h-boron nitride, (0001) biaxial strain, ε = -0.75% by DFT (LDA) → energy relative to the unstrained cell 3.742 meV/atom, mean in-plane stress, positive in tension -8.932 GPa
tsumoite (bismuth monotelluride), (0001) biaxial strain, ε∥ = +2.4%, ε⊥ = 0 by PBE+D3(BJ) → energy relative to the unstrained cell 11.17 meV/atom, mean in-plane stress, positive in tension 2.107 GPa
Ba2 O6 Sn1 Ti1 (space group P4/mmm), (001) biaxial strain, ε = -1% by PET-OMat-S (machine-learned potential) → energy relative to the unstrained cell 2.505 meV/atom, mean in-plane stress, positive in tension -2.952 GPa
GeC (germanium carbide) (space group P3m1), (0001) biaxial strain, ε = -3% by GFN1-xTB (tight binding) → energy relative to the unstrained cell 28.53 meV/atom, mean in-plane stress, positive in tension -12.89 GPa
KNbO3 (potassium metaniobate) (space group P4mm), under uniaxial strain of +2% in the [100] direction, other dimensions fixed by PET-OMat-S (machine-learned potential) → energy relative to the unstrained cell 5.022 meV/atom, uniaxial stress, positive in tension 5.773 GPa
Al2O3 (space group R-3), +4.5% shear strain between [1-100] and [0001] by rigid-ion Morse (force field) → energy relative to the unstrained cell 5.214 meV/atom, shear stress 4.285 GPa
Sn3Ge3Si4 (space group Imm2), -0.75% uniaxial strain along [010] by DFT-PBE → energy relative to the unstrained cell 0.366 meV/atom, uniaxial stress, positive in tension -0.649 GPa
pyrite-type palladium diselenide, (110) biaxial strain, ε = +1.5% by PET-OMAD-S (machine-learned potential) → energy relative to the unstrained cell 2.349 meV/atom, mean in-plane stress, positive in tension 1.381 GPa
Co1 Fe2 Ni2 Pt5 (space group P4mm), (100) biaxial strain, ε = +0.5% by PET-OMat-S (machine-learned potential) → energy relative to the unstrained cell 0.804 meV/atom, mean in-plane stress, positive in tension 1.862 GPa
ordered Hf0.75Zr0.25O2 (space group Pmm2), -0.5% axial strain in the [001] direction by PET-MAD-S 1.6 (machine-learned potential) → energy relative to the unstrained cell 0.247 meV/atom, uniaxial stress, positive in tension -1.484 GPa
Ni3Au3Sn2 (space group Pm), +0.5% biaxial strain in the (001) plane by DFT-PBEsol → energy relative to the unstrained cell 0.113 meV/atom, mean in-plane stress, positive in tension 0.375 GPa
ScInN2 (space group R-3m), +1% biaxial strain in the (0001) plane by MACE-MPA-0 (machine-learned potential) → energy relative to the unstrained cell 3.010 meV/atom, mean in-plane stress, positive in tension 3.846 GPa
Sc2S3 (discandium trisulfide) (space group C2/m), under uniaxial strain of +1% in the [010] direction, other dimensions fixed by SevenNet-0+D3(BJ) (machine-learned potential) → energy relative to the unstrained cell 0.732 meV/atom, uniaxial stress, positive in tension 1.138 GPa
Au2 Ba1 Ca1 Si2 (space group Pmm2), -3% axial strain in the [001] direction by PET-OMAD-S (machine-learned potential) → energy relative to the unstrained cell 5.877 meV/atom, uniaxial stress, positive in tension -2.744 GPa
Ba4 Ca1 O15 Zr5 (space group Cmmm), -1% axial strain in the [001] direction by rigid-ion Morse (force field) → energy relative to the unstrained cell 1.712 meV/atom, uniaxial stress, positive in tension -3.810 GPa
beta-NaS (space group P63/mmc), +3% biaxial strain in the (0001) plane by DFT (r2SCAN) → energy relative to the unstrained cell 8.743 meV/atom, mean in-plane stress, positive in tension 2.123 GPa
Al3 As1 Ga1 P3 (space group R3m), -1.2% axial strain in the [0001] direction by MACE-MPA-0 (machine-learned potential) → energy relative to the unstrained cell 1.356 meV/atom, uniaxial stress, positive in tension -1.700 GPa
NbP (niobium monophosphide) (space group I41md), +1.5% axial strain in the [001] direction by PET-MAD-S 1.6 (machine-learned potential) → energy relative to the unstrained cell 1.992 meV/atom, uniaxial stress, positive in tension 2.646 GPa
Ta4CrC5 (space group R-3m), -0.5% biaxial strain in the (10-10) plane by PET-OMat-S (machine-learned potential) → energy relative to the unstrained cell 0.874 meV/atom, mean in-plane stress, positive in tension -2.641 GPa
Bi3 Sb1 (space group Pm), +0.75% axial strain in the [001] direction by DFT-PBEsol → energy relative to the unstrained cell 0.285 meV/atom, uniaxial stress, positive in tension 0.413 GPa
α-Bi2SeO5 (space group Aem2), (100) biaxial strain, ε = -1.5% by PET-OMat-S+D3(BJ) (machine-learned potential) → energy relative to the unstrained cell 2.744 meV/atom, mean in-plane stress, positive in tension -1.803 GPa
Cu2WS4 (copper tungsten sulfide), 2D slab, both in-plane lattice constants changed by +2% by PET-OMat-S (machine-learned potential) → energy relative to the unstrained cell 5.985 meV/atom, mean in-plane stress, positive in tension 1.079 N/m
Cu6 Sb1 Sn1 (space group Pmm2), +3% axial strain in the [001] direction by DFT-PBE (remark: doubtful) → energy relative to the unstrained cell 2.945 meV/atom
Nb7 Zr1 (space group P2/m), (100) biaxial strain, ε∥ = -2.25%, ε⊥ = 0 by DFT-PBEsol (remark: doubtful) → energy relative to the unstrained cell 21.20 meV/atom